{"formula": "La₂Y₂Zr₃O₁₂", "sg": "R3̄, rhombohedral", "case": "point defect Lu(La), on 1 of 4 sublattice sites", "xc": "SCAN+rVV10", "remark": "doubtful: it includes the strain energy of another functional's geometry", "substitution energy [eV]": 0.29}